DFT results

Task: estimate the r2SCAN+rVV10 result for the reaction WF6 → WF5* + F* at a full inhibitor layer of acetylacetone (enol) (bound by Hacac → C5H7O2* + ½ H2; 2.7 per nm²) on W(110) (clean surface) (1.48 nm² cell) (remark: not checked against measurements; the inhibitors move aside, over an unknown barrier; the top may be a constrained point on the way into the layer).
Answer: transition-state energy (relative to the separated reactants) 0.36 eV and shift of the transition-state energy by the inhibitor (inhibited less uninhibited surface, each at its best site) 2.46 eV

Task: estimate the rev-vdW-DF2//r2SCAN+rVV10 result for the reaction Mo(CO)6 → Mo(CO)5* + CO* at a full inhibitor layer of octylphosphonic acid (bound by OctPO3H2 → PC8H18O3* + ½ H2; 5.9 per nm²) on Mo(110) (clean surface) (1.54 nm² cell) (remark: not checked against measurements; from a constrained structure, not a true saddle; the inhibitors move aside, over an unknown barrier).
Answer: transition-state energy (relative to the separated reactants) 13.84 eV, activation barrier (from the adsorbed state) 14.14 eV and shift of the transition-state energy by the inhibitor (inhibited less uninhibited surface, each at its best site) 18.46 eV

Task: estimate the optB88-vdW//r2SCAN+rVV10 result for the reaction Mo(NMe2)3* + H2 → MoH(NMe2)2* + HNMe2 on β-Si3N4(0001) with 6.0 OH and 6.0 NH per nm², carrying the product of O-H* + Mo(NMe2)4 → O-Mo(NMe2)3* + HNMe2 (1.50 nm² cell) (remark: not checked against measurements; the precursor's own reaction is doubtful; the slab has a lower form).
Answer: transition-state energy (relative to the separated reactants) 1.15 eV, reaction energy (from the separated reactants to the adsorbed products) 0.36 eV, reaction energy (from the separated reactants to the separated products) 0.91 eV and desorption energy of the gaseous product 0.55 eV

Q: What does r2SCAN+rVV10 give for the reaction Ge-H* + MoO2Cl2 → Ge-MoO2Cl* + HCl on Si0.5Ge0.5(100), with OH on each dimer's Si and H on its Ge, on alternate sides of the row (1.22 nm² cell) (remark: this method missed its lab check on barriers; a lower path may exist; one random arrangement of the alloy)?
A: The transition-state energy (relative to the separated reactants) is 0.23 eV.

Q: What does rev-vdW-DF2//r2SCAN+rVV10 give for the reaction RuO4 → RuO3* + O* at a full inhibitor layer of butyl(dimethylamino)dimethylsilane (bound by SiMe2(nBu)(NMe2) → SiC8H20N* + ½ H2; 1.3 per nm²), less one molecule per cell, on bare Cu(111) (1.48 nm² cell) (remark: not checked against measurements)?
A: The transition-state energy (relative to the separated reactants) is -2.05 eV, the activation barrier (from the adsorbed state) is 0.75 eV, the shift of the transition-state energy by the inhibitor (inhibited less uninhibited surface, each at its best site) is -0.26 eV and the reaction energy (from the separated reactants to the adsorbed products) is -2.41 eV.

Task: estimate the rev-vdW-DF2//r2SCAN+rVV10 result for the reaction HfCl4 → HfCl3* + Cl* at a full inhibitor layer of (dimethylamino)trimethylsilane (bound by SiMe3(NMe2) + H* → SiC3H9* + C2H7N; 2.8 per nm²), less one molecule per cell, on OH-covered wurtzite CoO(0001) (5.7 bridging OH/nm²) as a model for the native oxide on Co (1.40 nm² cell) (remark: not checked against measurements; this method nearly closes the oxide's gap).
Answer: transition-state energy (relative to the separated reactants) -2.75 eV, activation barrier (from the adsorbed state) 0.23 eV, shift of the transition-state energy by the inhibitor (inhibited less uninhibited surface, each at its best site) -0.40 eV and reaction energy (from the separated reactants to the adsorbed products) -3.02 eV

Q: What does optB88-vdW//r2SCAN+rVV10 give for the reaction [C4H9S]* + Ru(EtCp)2 → EtCp* + [C4H9S]Ru(EtCp) (Ru(EtCp)2 = bis(ethylcyclopentadienyl)ruthenium) at a full inhibitor layer of butanethiol (bound by BuSH → C4H9S* + ½ H2; 7.0 per nm²), less one molecule per cell, on Rh(111) (clean surface) (0.99 nm² cell) (remark: not checked against measurements; an inhibitor lifts off the surface, over an unknown barrier; from a constrained structure, not a true saddle; its electronic state is in doubt; r2SCAN+rVV10's magnetism here may be an artefact; the reference layer relaxed to a lower form)?
A: The transition-state energy (relative to the separated reactants) is 6.27 eV and the activation barrier (from the adsorbed state) is 7.20 eV.

Task: estimate the ωB97M-V//r2SCAN+rVV10 result for the reaction O-[C3H9Si]* + CoCp(CO)2 → O-Co(CO)2* + [C3H9Si]C5H5 (CoCp(CO)2 = dicarbonyl(cyclopentadienyl)cobalt) at a full inhibitor layer of (dimethylamino)trimethylsilane (bound by SiMe3(NMe2) + H* → SiC3H9* + C2H7N; 2.8 per nm²), less one molecule per cell, on amorphous SiO2 with 4.1 OH per nm² (1.45 nm² cell) (remark: not checked against measurements; from a constrained structure, not a true saddle; one patch of a glass that a learned potential made; the slab has a lower form).
Answer: transition-state energy (relative to the separated reactants) 3.50 eV and activation barrier (from the adsorbed state) 4.19 eV